First-principles data

CsNaZn$_{2}$P$_{2}$ in P4mm, tetragonal; LDA; effective mass of electrons 0.25 m_e
Ra$_{3}$Sr$_{3}$Se$_{2}$O$_{4}$ in P$\bar{1}$, triclinic; mBEEF; effective mass of electrons 0.38 m_e
Pb$_{6}$HgS$_{6}$Se in R3m, rhombohedral; r2SCAN; effective mass of electrons 0.21 m_e
CsK$_{3}$Au$_{2}$Bi$_{2}$ in Pm, monoclinic; r2SCAN; effective mass of electrons 0.29 m_e
Be2C3 in Pnnm; PBEsol+D3(BJ); effective mass of electrons 0.34 m_e
Pb$_{4}$HgS$_{5}$ in R$\bar{3}$m, rhombohedral; r2SCAN (remark: doubtful); effective mass of electrons 0.25 m_e
SrMgS$_{2}$O$_{8}$ in R$\bar{3}$, rhombohedral; r2SCAN+D3(BJ); effective mass of electrons 0.49 m_e
CsGeTlCl$_{6}$ in P312, trigonal; PBEsol; effective mass of electrons 1.50 m_e